Simulation summary

r2SCAN-L gives ScPtAu2 [P4/mmm] a density of states within about 0.2 eV of the Fermi level of 0.797 states/eV per atom and a mean Fermi velocity of 3.520 10⁵ m/s.
DFT (r2SCAN) gives AsBi$_3$Ga$_4$ [P$\bar{4}$3m, cubic] a density of states within about 0.2 eV of the Fermi level of 0.049 states/eV per atom.
DFT (r2SCAN) predicts that IrCu6 [R-3m] (+0.5% uniaxial strain along [0001]) has a density of states within about 0.2 eV of the Fermi level of 0.379 states/eV per atom, an energy relative to the unstrained cell of 0.229 meV/atom and a uniaxial stress, positive in tension of 1.421 GPa.
rev-vdW-DF2 predicts that K2TiN2 [P-3m1] (+2.4% biaxial strain in the (0001) plane, other dimensions held) has a density of states within about 0.2 eV of the Fermi level of 0.484 states/eV per atom, an energy relative to the unstrained cell of 11.38 meV/atom and a mean in-plane stress, positive in tension of 3.892 GPa.
DFT (r2SCAN) gives Co$_5$Mn$_3$ [Pmm2, orthorhombic] (+4.5% biaxial strain parallel to (001), zero out-of-plane strain) a density of states within about 0.2 eV of the Fermi level of 0.826 states/eV per atom, a spin polarisation near the Fermi level of -44.79 % and a largest spin moment on one atom of 3.370 μB.
SOGGA11 gives PtZn$_8$ [I4/mmm, tetragonal] (at the lattice parameters of PtPd$_8$) a density of states within about 0.2 eV of the Fermi level of 0.302 states/eV per atom.
r2SCAN+rVV10+SOC predicts that Hf$_4$MnRh$_3$ [P4/mmm, tetragonal] (+2.4% [110] uniaxial strain) has a density of states within about 0.2 eV of the Fermi level of 0.541 states/eV per atom, an energy relative to the unstrained cell of 5.443 meV/atom and a uniaxial stress, positive in tension of 4.404 GPa.
DFT (LDA) gives 1T-titanium disulfide a density of states within about 0.2 eV of the Fermi level of 0.234 states/eV per atom, a mean Fermi velocity of 3.764 10⁵ m/s, a shear modulus (Hill average) of 43.40 GPa, a Young's modulus (Hill average) of 104.1 GPa, an elastic constant C11 of 161.9 GPa and an elastic constant C12 of 33.68 GPa.
HISS+SOC gives Ta3MoN2 [P3m1] (+1.5% biaxial strain in the (0001) plane) a density of states within about 0.2 eV of the Fermi level of 0.413 states/eV per atom, an energy relative to the unstrained cell of 6.072 meV/atom and a mean in-plane stress, positive in tension of 4.708 GPa.
DFT (r2SCAN) gives Mo$_3$Ta$_3$W$_2$ [Immm, orthorhombic] (+1.6% [010] uniaxial strain) a density of states within about 0.2 eV of the Fermi level of 0.457 states/eV per atom, an energy relative to the unstrained cell of 3.461 meV/atom and a uniaxial stress, positive in tension of 4.139 GPa.
optB86b-vdW predicts that NiAs-type TiTe [P63/mmc] (at 3 GPa) has a density of states within about 0.2 eV of the Fermi level of 0.641 states/eV per atom and a mean Fermi velocity of 2.095 10⁵ m/s.
AM05 predicts that Au5In [P2/m] has a density of states within about 0.2 eV of the Fermi level of 0.309 states/eV per atom.
MS-B86bl gives BiCZr$_6$ [R$\bar{3}$, rhombohedral] a density of states within about 0.2 eV of the Fermi level of 0.597 states/eV per atom.
OFR2 predicts that AgAsSn [C2, monoclinic] (at the lattice parameters of AuSnAs) has a density of states within about 0.2 eV of the Fermi level of 0.131 states/eV per atom.
MS0 gives Co2AlSn2 [P-3m1] a density of states within about 0.2 eV of the Fermi level of 0.334 states/eV per atom.
rev-vdW-DF2 gives ScGe2BiS5 [R3m] a density of states within about 0.2 eV of the Fermi level of 0.237 states/eV per atom.
PBEsol+SOC gives Ir$_7$Mo [P$\bar{6}$m2, hexagonal] a density of states within about 0.2 eV of the Fermi level of 0.972 states/eV per atom.
AM05 predicts that CGeSi$_4$Sn$_2$ [Pm, monoclinic] (under an applied pressure of 3 GPa) has a density of states within about 0.2 eV of the Fermi level of 0.117 states/eV per atom.
DFT (LDA) gives ordered In$_{0.5}$Al$_{0.5}$Te [R$\bar{3}$m, rhombohedral] a density of states within about 0.2 eV of the Fermi level of 0.197 states/eV per atom and a mean Fermi velocity of 6.822 10⁵ m/s.
BLYP predicts that IrMn$_7$ [Fm$\bar{3}$m, cubic] has a density of states within about 0.2 eV of the Fermi level of 1.469 states/eV per atom, a spin polarisation near the Fermi level of 11.19 % and a largest spin moment on one atom of 0.256 μB.
r2SCAN+SOC predicts that Co$_2$GaNi [P4/mmm, tetragonal] has a density of states within about 0.2 eV of the Fermi level of 0.733 states/eV per atom, a largest spin moment on one atom of 1.717 μB and a largest orbital moment on one atom, in size of 0.069 μB.
HSEsol+SOC predicts that Ba2LiAuIn4 [Amm2] has a density of states within about 0.2 eV of the Fermi level of 0.396 states/eV per atom.
hybrid DFT (HSE06) gives Ag$_4$AlAu$_4$ [Cm, monoclinic] (+2% biaxial strain parallel to (001), zero out-of-plane strain) a density of states within about 0.2 eV of the Fermi level of 0.243 states/eV per atom, an energy relative to the unstrained cell of 9.871 meV/atom and a mean in-plane stress, positive in tension of 4.290 GPa.
rMS-RPBEl predicts that β-dichromium nitride [P$\bar{3}$1m, trigonal] (-2.4% [0001] uniaxial strain) has a density of states within about 0.2 eV of the Fermi level of 0.966 states/eV per atom, an energy relative to the unstrained cell of 3.261 meV/atom and a uniaxial stress, positive in tension of -5.349 GPa.